Simulation summary

formula, symmetry, functional, remark, result
RhAg5, P4/mmm, PBEsol, -, elastic stiffness c13 120.5 GPa; elastic stiffness c33 167.1 GPa; elastic stiffness c44 61.37 GPa; largest local magnetic moment (spin contribution) 0.443 μ_B; Poisson's ratio (Voigt–Reuss–Hill average) 0.359; longitudinal wave speed cL in a polycrystal 4.191 km/s
TiZr2Al, I4/mmm, PBEsol, -, "elastic stiffness c13 80.00 GPa; elastic stiffness c33 155.8 GPa; elastic stiffness c44 76.53 GPa; direction-averaged Drude plasma frequency 4.048 eV; free-carrier plasma energy in the ab plane 4.501 eV; ħω_p,c 2.940 eV"
LaIrCu, P-6m2, GAM, doubtful: it relaxed to a cell whose proportions differ from the given one's by over 8%, "elastic stiffness c13 59.82 GPa; elastic stiffness c33 71.47 GPa; elastic stiffness c44 31.37 GPa; direction-averaged Drude plasma frequency 3.294 eV; free-carrier plasma energy in the ab plane 3.553 eV; ħω_p,c 2.702 eV"
NaScSeTe, R3m, vdW-DF-C09, -, elastic stiffness c13 23.65 GPa; elastic stiffness c33 61.80 GPa; elastic stiffness c44 26.44 GPa; Poisson's ratio (Voigt–Reuss–Hill average) 0.229; longitudinal wave speed cL in a polycrystal 4.161 km/s; polycrystalline shear wave velocity 2.467 km/s
TaAgPtPd, I-4m2, PBEsol, -, "elastic stiffness c13 192.9 GPa; elastic stiffness c33 309.1 GPa; elastic stiffness c44 105.4 GPa; direction-averaged Drude plasma frequency 3.844 eV; free-carrier plasma energy in the ab plane 4.463 eV; ħω_p,c 2.119 eV"
Cu2ZnI4, I-42m, GFN1-xTB (tight binding), -, elastic stiffness c13 14.66 GPa; elastic stiffness c33 32.51 GPa; elastic stiffness c44 15.21 GPa; Poisson's ratio (Voigt–Reuss–Hill average) 0.251; longitudinal wave speed cL in a polycrystal 2.645 km/s; polycrystalline shear wave velocity 1.525 km/s
SrSc2HfO6, P-3m1, r²SCAN, -, elastic stiffness c13 120.5 GPa; elastic stiffness c33 267.2 GPa; elastic stiffness c44 50.58 GPa; Poisson's ratio (Voigt–Reuss–Hill average) 0.346; longitudinal wave speed cL in a polycrystal 6.373 km/s; polycrystalline shear wave velocity 3.090 km/s
Ba4N2HCl, R-3m, HSE06, -, elastic stiffness c13 21.87 GPa; elastic stiffness c33 65.17 GPa; elastic stiffness c44 19.19 GPa; Poisson's ratio (Voigt–Reuss–Hill average) 0.280; longitudinal wave speed cL in a polycrystal 3.635 km/s; polycrystalline shear wave velocity 2.011 km/s